With r²SCAN + one-dimensional multiphonon theory with HSE06 coupling, we obtain for As on Si's site next to interstitial H in 4H-SiC in P63mc (on the quasi-cubic site of Si, net spin 1 μB at charge +1 and 0 μB at charge 0, in a metastable form at charge +1) (remark: one charge is never the lowest (negative U); other routes probably dominate; such values missed their lab check badly, and real capture can be far faster) a direct multiphonon capture cross-section at 300 K (electron capture at charge +1) of 1.1e-21 cm².
Calculations on the S(O) defect in tetragonal rutile tin dioxide (net spin moment: 1 μB for charge +1, 0 μB for charge 0) with HISS + one-dimensional multiphonon theory with HSE06 coupling (remark: one charge is never the lowest (negative U); such values missed their lab check badly, and real capture can be far faster) yield a direct multiphonon capture cross-section at 300 K (hole capture at charge 0) of 4.2e-16 cm².
Calculations on Fe on Hf's site in HfSiO4 in I41/amd (net spin 6 μB at charge 0 and 5 μB at charge -1) with DD-r²SCAN + one-dimensional multiphonon theory with HSE06 coupling (remark: the spin is unsure; from an extrapolated curve; near or past the s-wave limit, so it only shows fast capture; such values missed their lab check badly, and real capture can be far faster) yield a direct multiphonon capture cross-section at 300 K (hole capture at charge -1) of 1.2e-13 cm².
Calculations on the Ca(Ga) defect in β-gallium oxide in C2/m, No. 12 (Ga site with 6 O ligands, mean bond length 2.00 Å, net spin moment 2 μB when the charge is +1 and 1 μB when it is 0, metastable geometry at charge 0) with HSE06 + one-dimensional multiphonon theory (remark: the carrier changes its orbital on the way; the host also self-traps holes; from an extrapolated curve; such values missed their lab check badly, and real capture can be far faster) yield a direct multiphonon capture cross-section at 300 K (hole capture at charge 0) of 1.7e-15 cm², a direct multiphonon capture cross-section at 150 K (hole capture at charge 0) of 1.4e-15 cm², a direct multiphonon capture cross-section at 450 K (hole capture at charge 0) of 2e-15 cm², a direct multiphonon capture coefficient at 300 K (hole capture at charge 0) of 1e-08 cm³/s and an activation energy of the capture cross-section near 300 K (hole capture at charge 0) of 0.01 eV.
Calculations on Mo on Al's site in wurtzite AlN in P63mc (net spin 2 μB at charge +1 and 1 μB at charge 0) with HSE06 + one-dimensional multiphonon theory (remark: the spin is unsure; from an extrapolated curve; other routes probably dominate; depends on where the coupling is taken; such values missed their lab check badly, and real capture can be far faster) yield a direct multiphonon capture cross-section at 300 K (electron capture at charge +1) of 3.1e-19 cm², a direct multiphonon capture cross-section at 150 K (electron capture at charge +1) of 2.2e-19 cm², a direct multiphonon capture cross-section at 450 K (electron capture at charge +1) of 6.5e-19 cm², a direct multiphonon capture coefficient at 300 K (electron capture at charge +1) of 6.7e-12 cm³/s and an activation energy of the capture cross-section near 300 K (electron capture at charge +1) of 0.03 eV.
With HISS + one-dimensional multiphonon theory with HSE06 coupling, we obtain for the H(i) defect in cubic cadmium telluride (net spin moment: 1 μB for charge 0, 0 μB for charge -1) (remark: one charge is never the lowest (negative U); one vibration describes it poorly; from an extrapolated curve; such values missed their lab check badly, and real capture can be far faster) a direct multiphonon capture cross-section at 300 K (hole capture at charge -1) of 1.5e-14 cm².
Calculations on Ca on Ga's site next to Mn on Ga's site in wurtzite GaN in P63mc (net spin 3 μB at charge 0 and 4 μB at charge -1) with HSE06 + one-dimensional multiphonon theory (remark: such values missed their lab check badly, and real capture can be far faster) yield a direct multiphonon capture cross-section at 300 K (electron capture at charge 0) of 5.8e-20 cm², a direct multiphonon capture cross-section at 150 K (electron capture at charge 0) of 3.5e-20 cm², a direct multiphonon capture cross-section at 450 K (electron capture at charge 0) of 1.4e-19 cm², a direct multiphonon capture coefficient at 300 K (electron capture at charge 0) of 1.5e-12 cm³/s and an activation energy of the capture cross-section near 300 K (electron capture at charge 0) of 0.04 eV.
With r²SCAN + one-dimensional multiphonon theory with HSE06 coupling, we obtain for the V(C)–B(C) complex in cubic diamond (carbon) (net spin moment: 0 μB for charge +1, 1 μB for charge 0) (remark: other routes probably dominate; such values missed their lab check badly, and real capture can be far faster) a direct multiphonon capture cross-section at 300 K (hole capture at charge 0) of 7.8e-17 cm².
Calculations on the Sr(Hf) defect in polar orthorhombic hafnium oxide in Pca2_1, No. 29 (net spin moment: 1 μB for charge +1, 0 μB for charge 0) with r²SCAN + one-dimensional multiphonon theory with HSE06 coupling (remark: the same atoms are lower as another defect; from an extrapolated curve; such values missed their lab check badly, and real capture can be far faster) yield a direct multiphonon capture cross-section at 300 K (hole capture at charge 0) of 2.9e-17 cm².
Calculations on the Mo(Al) defect in α-alumina in R-3c, No. 167 (net spin moment: 2 μB for charge -1, 1 μB for charge -2) with DD-r²SCAN + one-dimensional multiphonon theory with HSE06 coupling (remark: such values missed their lab check badly, and real capture can be far faster) yield a direct multiphonon capture cross-section at 300 K (electron capture at charge -1) of 8.6e-19 cm².
With HSE06 + one-dimensional multiphonon theory, we obtain for the Li(Zn)–Li(Zn) complex in monoclinic InGaZnO4 (IGZO) in P2/m, No. 10 (ordered cations, spin moment of 1 μB in the +1 charge state and 0 μB in the 0 charge state) (remark: the carrier changes its orbital on the way; other routes probably dominate; such values missed their lab check badly, and real capture can be far faster) a direct multiphonon capture cross-section at 300 K (electron capture at charge +1) of 2e-20 cm², a direct multiphonon capture cross-section at 150 K (electron capture at charge +1) of 1.5e-21 cm², a direct multiphonon capture cross-section at 450 K (electron capture at charge +1) of 1.8e-19 cm², a direct multiphonon capture coefficient at 300 K (electron capture at charge +1) of 4.6e-13 cm³/s and an activation energy of the capture cross-section near 300 K (electron capture at charge +1) of 0.13 eV.
With r²SCAN + one-dimensional multiphonon theory with HSE06 coupling, we obtain for the P(O) defect in B4 zinc oxide (net spin moment: 0 μB for charge +1, 1 μB for charge 0) (remark: one charge is never the lowest (negative U); the spin is unsure; a lower electronic state was found; one vibration describes it poorly; other routes probably dominate; such values missed their lab check badly, and real capture can be far faster) a direct multiphonon capture cross-section at 300 K (electron capture at charge +1) of 2.9e-22 cm².
Calculations on the Pb(Zr) defect in m-zirconia (net spin moment: 1 μB for charge -1, 0 μB for charge -2) with HSE06 + one-dimensional multiphonon theory (remark: one charge is never the lowest (negative U); such values missed their lab check badly, and real capture can be far faster) yield a direct multiphonon capture cross-section at 300 K (electron capture at charge -1) of 8.3e-21 cm², a direct multiphonon capture cross-section at 150 K (electron capture at charge -1) of 7.1e-22 cm², a direct multiphonon capture cross-section at 450 K (electron capture at charge -1) of 6.1e-20 cm², a direct multiphonon capture coefficient at 300 K (electron capture at charge -1) of 5.6e-14 cm³/s and an activation energy of the capture cross-section near 300 K (electron capture at charge -1) of 0.11 eV.
Calculations on the H(i)–C(O) complex in c-indium oxide (net spin moment: 1 μB for charge +2, 0 μB for charge +1) with HISS + one-dimensional multiphonon theory with HSE06 coupling (remark: it has rearranged away from the named sites; one charge is never the lowest (negative U); other routes probably dominate; such values missed their lab check badly, and real capture can be far faster) yield a direct multiphonon capture cross-section at 300 K (electron capture at charge +2) of 8.3e-15 cm².
Calculations on Hg on Ti's site in tetragonal SrTiO3 in I4/mcm (net spin 1 μB at charge +1 and 0 μB at charge 0, in a metastable form at charge +1) with r²SCAN + one-dimensional multiphonon theory with HSE06 coupling (remark: one charge is never the lowest (negative U); depends on the cell's size; may include a distortion of the host itself; such values missed their lab check badly, and real capture can be far faster) yield a direct multiphonon capture cross-section at 300 K (hole capture at charge 0) of 4.7e-15 cm².
Calculations on N on O's site in hexagonal La2O3 in P-3m1 (net spin 2 μB at charge +3 and 1 μB at charge +2) with HISS + one-dimensional multiphonon theory with HSE06 coupling (remark: one charge is never the lowest (negative U); the host also self-traps holes; such values missed their lab check badly, and real capture can be far faster) yield a direct multiphonon capture cross-section at 300 K (hole capture at charge +2) of 7.9e-19 cm².
With DD-r²SCAN + one-dimensional multiphonon theory with HSE06 coupling, we obtain for a vanadium substitutional on Ge in rutile germanium dioxide in P4_2/mnm, No. 136 (net spin moment: 0 μB for charge +1, 1 μB for charge 0) (remark: other routes probably dominate; such values missed their lab check badly, and real capture can be far faster) a direct multiphonon capture cross-section at 300 K (hole capture at charge 0) of 4.1e-20 cm².
With r²SCAN + one-dimensional multiphonon theory with HSE06 coupling, we obtain for Mn at the Y position in cubic yttrium sesquioxide in Ia-3 (on the Y site with 6 O neighbours at a mean 2.28 Å, net spin 4 μB at charge 0 and 5 μB at charge -1) (remark: the carrier changes its orbital on the way; the host also self-traps holes; from an extrapolated curve; other routes probably dominate; such values missed their lab check badly, and real capture can be far faster) a direct multiphonon capture cross-section at 300 K (hole capture at charge -1) of 1e-16 cm².
With HISS + one-dimensional multiphonon theory with HSE06 coupling, we obtain for Sn on As's site in zinc-blende GaAs in F-43m (net spin 1 μB at charge 0 and 0 μB at charge -1) (remark: from an extrapolated curve; near or past the s-wave limit, so it only shows fast capture; such values missed their lab check badly, and real capture can be far faster) a direct multiphonon capture cross-section at 300 K (hole capture at charge -1) of 2e-13 cm².
Calculations on the Ir(Ti) defect in rutile titanium dioxide in P4_2/mnm, No. 136 (net spin moment: 2 μB for charge +3, 3 μB for charge +2) with r²SCAN + one-dimensional multiphonon theory with HSE06 coupling (remark: the spin is unsure; the carrier changes its orbital on the way; depends on the cell's size; the host also self-traps holes; from an extrapolated curve; other routes probably dominate; such values missed their lab check badly, and real capture can be far faster) yield a direct multiphonon capture cross-section at 300 K (hole capture at charge +2) of 8.3e-22 cm².
With HISS + one-dimensional multiphonon theory with HSE06 coupling, we obtain for the O(i)–O(N) complex in beta-silicon nitride in P6_3/m, No. 176 (3-coordinate N site, mean N–Si bond length 1.74 Å, spin-only moments 1 μB (charge -2) and 0 μB (charge -3)) (remark: one charge is never the lowest (negative U); one vibration describes it poorly; the repulsion is overstated; depends on where the coupling is taken; such values missed their lab check badly, and real capture can be far faster) a direct multiphonon capture cross-section at 300 K (electron capture at charge -2) of 6.4e-24 cm².
Calculations on Ge on Si's site next to interstitial N in diamond cubic Si in Fd-3m (net spin 1 μB at charge 0 and 0 μB at charge -1, in a metastable form at charge -1) with HSE06 + one-dimensional multiphonon theory (remark: such values missed their lab check badly, and real capture can be far faster) yield a direct multiphonon capture cross-section at 300 K (electron capture at charge 0) of 3.8e-14 cm², a direct multiphonon capture cross-section at 150 K (electron capture at charge 0) of 5.9e-14 cm², a direct multiphonon capture cross-section at 450 K (electron capture at charge 0) of 2.8e-14 cm², a direct multiphonon capture coefficient at 300 K (electron capture at charge 0) of 8e-07 cm³/s and an activation energy of the capture cross-section near 300 K (electron capture at charge 0) of -0.02 eV.
Calculations on the S(O) defect in ordered Hf0.5Zr0.5O2 in Pc, No. 7 (O site, CN = 2 Hf + 1 Zr, ⟨d⟩ = 2.11 Å, M = 0 μB (q = +2) and 1 μB (q = +1), metastable geometry for q = +1) with r²SCAN + one-dimensional multiphonon theory with HSE06 coupling (remark: one charge is never the lowest (negative U); the carrier changes its orbital on the way; one vibration describes it poorly; the host also self-traps holes; such values missed their lab check badly, and real capture can be far faster) yield a direct multiphonon capture cross-section at 300 K (hole capture at charge +1) of 1.2e-18 cm².
Calculations on the As(Ga) defect in zinc-blende gallium phosphide (net spin moment: 0 μB for charge 0, 1 μB for charge -1) with HISS + one-dimensional multiphonon theory with HSE06 coupling (remark: such values missed their lab check badly, and real capture can be far faster) yield a direct multiphonon capture cross-section at 300 K (electron capture at charge 0) of 7.7e-16 cm².